{"compound": "tantalum diboride contact to aluminum arsenide (110)", "method": "r2SCAN with HSE06 band edges", "remark": "this method failed a lab check: a barrier's change between two contacts on one III–V crystal; this method failed a lab check: a barrier's change between two nitrides or other such compounds on Si or Ge", "n-type Schottky barrier height [eV]": 0.43, "p-type Schottky barrier height [eV]": 1.56}
{"compound": "yttrium oxide/silicon interface", "method": "dielectric-dependent PBE0", "remark": "a learned potential made the glass; this method failed its lab check", "calculated Eg,ins [eV]": 5.463}
{"compound": "hexagonal gallium nitride (101̄0) deposited on tetragonal tin dioxide (110)", "method": "r2SCAN+rVV10", "work of separation [J/m²]": 1.46, "shortest interatomic distance across the interface [Å]": 1.84, "interface dipole [eV]": -0.99}
{"compound": "Hf₅Ge₃ contact to InGaP₂(001)", "method": "DFT (r2SCAN)", "interface energy per unit area [J/m²]": -0.02}